Simulation summary

According to DFT (PBEsol), tantalum vanadium oxide (TaVO4) [P21/c] has a ΔEf of -2.69 eV per atom. According to r2SCAN+rVV10, tetragonal OPb (remark: doubtful: it includes the strain energy of another functional's geometry) has a ΔEf of -1.36 eV per atom. In the lab, OPb (P4/nmm) shows a formation enthalpy of -218.99 kJ/mol (α, red, tetragonal, 298.15 K). At the PET-OMat-S (machine-learned potential) level, Ti2Nb4C3 [P-3m1] shows a ΔEf of -0.55 eV per atom. At the DFT-LDA level, NbS3SeSn [P3m1] (remark: doubtful: it includes the strain energy of another functional's geometry) shows a ΔEf of -0.72 eV per atom. At the WC level, the Au-In-Sn compound AuInSn2 [P-3m1] shows a ΔEf of -0.05 eV per atom. At the DFT (PBE) level, cadmium zinc oxide (Cd3Zn5O8) [Pm] shows a ΔEf of -1.23 eV per atom. According to AM05, the Co-Pt-Ni compound CoPt2Ni [R3m] (remark: doubtful: it includes the strain energy of another functional's geometry) has a ΔEf of 0.01 eV per atom. According to DFT (PBEsol), AsBr2RbSr2 [P-6m2] has a ΔEf of -1.62 eV per atom.